DFT results

| Compound | Theory | Remark | Result |
|---|---|---|---|
| Au(001) on MoC(10−11) (tungsten carbide structure) | r2SCAN+rVV10 | - | work of separation 2.97 J/m²; work of adhesion (at most twice the metal's surface energy) 2.79 J/m²; contact angle 0 degrees; spacing 2.12 Å |
| Gd2Ti2O7(110)/Cu2SiS3(010) interface | r2SCAN+rVV10 | - | work of separation 0.97 J/m²; shortest distance across 1.63 Å; interface dipole -1.74 eV |
| Zr2InN(0001)/AlGa3N4(010) [wurtzite (11-20)] interface | r2SCAN+rVV10 | this method failed a lab check: work of separation | work of separation 3.49 J/m² |
| Hf(0001) on Ni2Si(101) (Co2Si structure) | r2SCAN+rVV10 | this method failed its lab check | work of separation 4.48 J/m²; work of adhesion (at most twice the metal's surface energy) 4.33 J/m²; contact angle 0 degrees |
| Fm-3m LiBr(100) on P63mc GaN(11-20) | r2SCAN+rVV10 | - | work of separation 1.25 J/m²; shortest distance across 1.99 Å; interface dipole -0.81 eV |
| Pnma CaZrO3(010) on P-3m1 SrMg2Sb2(0001) | r2SCAN+rVV10 | - | work of separation 1.34 J/m²; shortest distance across 2.01 Å; interface dipole -1.02 eV |
| triclinic HfZrO4(001) [baddeleyite (001)]/Sb2Te3(0001) interface | r2SCAN+rVV10 | - | work of separation 0.35 J/m²; shortest distance across 3.02 Å; interface dipole 0.33 eV |
| TiN(100)/ZrSe3(001) interface | r2SCAN+rVV10 | this method failed a lab check: work of separation | work of separation 1.00 J/m² |
| Fd-3m Si(110) on P-4m2 AlGaAs2(112) [zincblende (110)], fit 3 | r2SCAN+rVV10 | - | work of separation 2.40 J/m²; shortest distance across 2.39 Å; interface dipole 0.33 eV |
| Cr3C2(001)/YB6(110) interface | r2SCAN+rVV10 | - | work of separation 3.94 J/m²; shortest distance across 1.57 Å; contact potential -0.77 eV |
| Sc5Si3(0001)/InSe(0001) [P63/mmc] interface | r2SCAN+rVV10 | this method failed a lab check: work of separation | work of separation 1.89 J/m² |
| Ta4N5(100)/Ag2GeS3(100) interface | r2SCAN+rVV10 | this method failed a lab check: work of separation | work of separation 1.82 J/m² |